Within PET-OMAD-S (machine-learned potential), orthorhombic MnAl6 (-0.75% uniaxial strain along [001]) is found to have a V/N of 14.9 Å³ per atom. Within HSE06+D3, trigonal ordered In0.625Ga0.375Se0.875S0.125 [P3m1] is found to have a computed electronic band gap of 1.32 eV. Within PET-MAD-S 1.6 (machine-learned potential), orthorhombic Au6InSb [Pmm2] (-3% uniaxial strain along [100]) (remark: doubtful: it relaxed to a cell whose proportions differ from the given one's by over 8%) is found to have a strain energy Es of 1.848 meV per atom and a σ (uniaxial, tension positive) of -0.998 GPa. monoclinic ordered Ag2Sn0.5Si0.5S3 [Cm] was studied in DFT (PBEsol), where its V/N equals 22.0 Å³ per atom. Within DFT (PBEsol), tetragonal VCr2CoRh4 [I4/mmm] (at 1.5 GPa) (remark: doubtful) is found to have a near-Fermi-level density of states (DOS, window half-width ≈ 0.2 eV) of 1.125 states/eV per atom, a spin polarisation near the Fermi level of 26.23 % and a maximum spin magnetic moment on a single atom of 1.383 μ_B. Within r2SCAN meta-GGA, tetragonal NaScSn2O6 [P4/mmm] is found to have a computed electronic band gap of 2.35 eV. monoclinic C2H3AgClN [P2_1/m] was studied in r2SCAN+D3(BJ), where its onset of the high-absorption region (α ≥ 10/μm) equals 3.994 eV, its optical reflectance for 589 nm light equals 9.834 %, its real part of the complex refractive index at 589 nm equals 1.914, its Im(ñ) at 589 nm equals 0.000, its real part of the complex refractive index at 193 nm equals 1.948 and its Im(ñ) at 193 nm equals 0.672. Within DFT-LDA, PtCo3 [Pm-3m] (on the lattice of PtCu3) is found to have a near-Fermi-level density of states (DOS, window half-width ≈ 0.2 eV) of 1.271 states/eV per atom, an avg. Fermi velocity vF of 3.183 10⁵ m/s, a spin polarisation near the Fermi level of -61.03 % and a maximum spin magnetic moment on a single atom of 1.720 μ_B. Within GAM, hexagonal Y3Ni2MnAl3 [P-62m] (spins up-up-down) is found to have a maximum spin magnetic moment on a single atom of 3.363 μ_B. monoclinic C6H6BFO2 [P2_1/c] was studied in r2SCAN+D3(BJ) (remark: doubtful), where its conduction-band effective mass equals 2.81 mₑ. Within DFT (PBEsol), monoclinic CaSb4 [P2_1/c] is found to have a Debye temperature from elastic constants of 131.6 K. tetragonal Nb2TaAu2 [I4/mmm] was studied in MS-PBEl, where its V/N equals 17.4 Å³ per atom. orthorhombic PdAgCuSe4 [Imma] was studied in MACE-MPA-0 (machine-learned potential) (remark: doubtful: it relaxed to a cell whose proportions differ from the given one's by over 8%), where its min. optical phonon freq. at Γ (imag. as negative) equals 53.21 cm-1. Within GLLB-SC, monoclinic C4H4I2HgN2 [C2/c] (remark: doubtful) is found to have a hole effective mass (harmonic mean over directions) of 0.911 mₑ. Within optPBE-vdW, triclinic Si4CSn2Ge [P1] (Cm order with 33% unlike pairs) (remark: doubtful: it includes the strain energy of another functional's geometry) is found to have a ΔE relative to the Cm ordered structure (100% unlike pairs) of 6.000 meV per atom. Within HSE06+D3, monoclinic C3H9ClSn [P2_1/m] (at 1 GPa) is found to have a computed electronic band gap of 6.16 eV.